Calculations on the aqueous conversion of [Fe(C2O4)2(H2O)2]²⁻ (octahedral, quintet, ligand bound by 4 carboxyl O) to [Fe(C2O4)2(H2O)]²⁻ (trigonal bipyramidal, quintet, ligand bound by 4 carboxyl O) (balanced by liquid water; ligand, in any protonation state: oxalate) with LC-ωPBE-D3(BJ)/SMD//B3LYP-D4 with no outer waters (remark: not checked against measurements) yield a standard Gibbs energy change at 25 °C of 1.6 kJ/mol.
Calculations on the aqueous conversion of [Cd(C2H8N2)(OH)(H2O)2]⁺ (distorted trigonal bipyramidal, singlet, ligand bound by 2 amine N) to [Cd(C2H8N2)(OH)]⁺ (trigonal planar, singlet, ligand bound by 2 amine N) (balanced by liquid water; ligand, in any protonation state: ethylenediamine) with LC-ωPBE-D3(BJ)/SMD//B3LYP-D4 with no outer waters (remark: not checked against measurements) yield a standard Gibbs energy change at 25 °C of 5.9 kJ/mol.
Calculations on the aqueous conversion of [Hg(C3H2O4)2(H2O)]²⁻ (distorted seesaw, singlet, ligand bound by 3 carboxyl O) to [Hg(C3H2O4)2(H2O)2]²⁻ (trigonal bipyramidal, singlet, ligand bound by 3 carboxyl O) (balanced by liquid water; ligand, in any protonation state: malonate) with r2SCAN-D4/SMD//B3LYP-D4 with no outer waters (remark: not checked against measurements) yield a standard Gibbs energy change at 25 °C of 10.4 kJ/mol.
Calculations on the aqueous conversion of [Ce(C3H5O3)(H2O)7]²⁺ (tricapped trigonal prismatic, doublet, ligand bound by 1 alcohol OH and 1 carboxyl O, protonated at coordinated alcohol O) to [Ce(C3H5O3)(H2O)8]²⁺ (capped square antiprismatic, doublet, ligand bound by 1 carboxyl O, protonated at alcohol O) (balanced by liquid water; ligand, in any protonation state: L-lactate) with PBE0-D3(BJ)/SMD//B3LYP-D4 with no outer waters (remark: not checked against measurements) yield a standard Gibbs energy change at 25 °C of 8.3 kJ/mol.
With PBE0-D3(BJ)/SMD//B3LYP-D4 with no outer waters, we obtain for the aqueous conversion of [Fe(C5H11NO2S)(OH)(H2O)4]²⁺ (octahedral, sextet, ligand bound by 1 carboxyl O, protonated at amine N) to [Fe(C5H10NO2S)(H2O)4]²⁺ (pentagonal bipyramidal, sextet, ligand bound by 1 amine N, 1 carboxyl O and 1 thioether S) (balanced by liquid water; ligand, in any protonation state: L-methioninate) (remark: not checked against measurements) a standard Gibbs energy change at 25 °C of 21.1 kJ/mol.
Calculations on the aqueous conversion of [Cu(C10H13N2O8)(H2O)]²⁻ (distorted tetrahedral, singlet, ligand bound by 1 amine N and 2 carboxyl O, protonated at amine N) to [Cu(C10H13N2O8)]²⁻ (tetrahedral, singlet, ligand bound by 1 amine N and 3 carboxyl O, protonated at amine N) (balanced by liquid water; ligand, in any protonation state: ethylenediaminetetraacetate) with r2SCAN-D4/SMD//B3LYP-D4 with no outer waters (remark: not checked against measurements) yield a standard Gibbs energy change at 25 °C of 2.2 kJ/mol.
With ωB97M-V/SMD//B3LYP-D4 with 12 explicit outer waters and a learned potential's vibrations, we obtain for the aqueous conversion of [V(C2H5O7P2)(OH)(H2O)3]⁻ (octahedral, triplet, ligand bound by 2 phosphoryl O, protonated at alcohol O and phosphoryl O) to [V(C2H6O7P2)(OH)2(H2O)2]⁻ (octahedral, triplet, ligand bound by 2 phosphoryl O, protonated at alcohol O and phosphoryl O ×2) (balanced by liquid water; ligand, in any protonation state: 1-hydroxyethane-1,1-diphosphonate) (remark: not checked against measurements; unsure by about 10 kJ/mol) a standard Gibbs energy change at 25 °C of 9.0 kJ/mol.
With LC-ωPBE-D3(BJ)/SMD//B3LYP-D4 with no outer waters, we obtain for the aqueous conversion of [Hf(C4H2O4)(OH)2(H2O)5] (dodecahedral, singlet, ligand bound by 1 carboxyl O) to [Hf(C4H3O4)(OH)3(H2O)2] (octahedral, singlet, ligand bound by 1 carboxyl O, protonated at carboxyl O) (balanced by liquid water; ligand, in any protonation state: maleate) (remark: not checked against measurements) a standard Gibbs energy change at 25 °C of -26.9 kJ/mol.
With r2SCAN-D4/SMD//B3LYP-D4 with no outer waters, we obtain for the aqueous conversion of [Ce(SO4)(OH)(H2O)7]⁺ (tricapped trigonal prismatic, singlet, ligand bound by 1 sulfuryl O) to [Ce(SO4)(OH)(H2O)5]⁺ (square antiprismatic, singlet, ligand bound by 2 sulfuryl O) (balanced by liquid water; ligand, in any protonation state: sulfate) (remark: not checked against measurements) a standard Gibbs energy change at 25 °C of -14.1 kJ/mol.
With r2SCAN-D4/SMD//B3LYP-D4 with no outer waters, we obtain for the aqueous conversion of [Cu(C10H13N2O8)]⁻ (distorted octahedral, doublet, ligand bound by 2 amine N and 4 carboxyl O, protonated at carboxyl O) to [Cu(C10H13N2O8)(H2O)]⁻ (square pyramidal, doublet, ligand bound by 2 amine N and 2 carboxyl O, protonated at carboxyl O) (balanced by liquid water; ligand, in any protonation state: ethylenediaminetetraacetate) (remark: not checked against measurements) a standard Gibbs energy change at 25 °C of 9.3 kJ/mol.
Calculations on the aqueous conversion of [Hf(C2O4)(OH)(H2O)4]⁺ (pentagonal bipyramidal, singlet, ligand bound by 2 carboxyl O) to [Hf(C2O4)(OH)(H2O)5]⁺ (dodecahedral, singlet, ligand bound by 2 carboxyl O) (balanced by liquid water; ligand, in any protonation state: oxalate) with LC-ωPBE-D3(BJ)/SMD//B3LYP-D4 with no outer waters (remark: not checked against measurements) yield a standard Gibbs energy change at 25 °C of 19.1 kJ/mol.
Calculations on the aqueous conversion of [Ce(C2H6O2)(H2O)6]³⁺ (distorted square antiprismatic, doublet, ligand bound by 2 alcohol OH, protonated at coordinated alcohol O ×2) to [Ce(C2H6O2)(H2O)7]³⁺ (square antiprismatic, doublet, ligand bound by 1 alcohol OH, protonated at alcohol O and coordinated alcohol O) (balanced by liquid water; ligand, in any protonation state: ethylene glycol) with LC-ωPBE-D3(BJ)/SMD//B3LYP-D4 with no outer waters (remark: not checked against measurements) yield a standard Gibbs energy change at 25 °C of 14.6 kJ/mol.